| Crystal | Space group | Theory | Calculated excess of the least direct gap over the band gap by G0W0, before the exciton [eV] |
|---|---|---|---|
| Rb2Sn3O7 | Pnma | G₀W₀@r²SCAN | 0.00 |
| 6H-SiC | P63mc | G₀W₀@r²SCAN | 1.21 |
| normal spinel MgIn2S4 | - | G₀W₀@r²SCAN | 0.00 |
| thoreaulite (SnTa2O6) | - | G₀W₀@r²SCAN | 0.03 |